DFT results

Co1 Cu1 Ni1 Ta1 in Pmmm, orthorhombic
functional: PET-OMat-S (machine-learned potential)
bulk modulus B: 199 GPa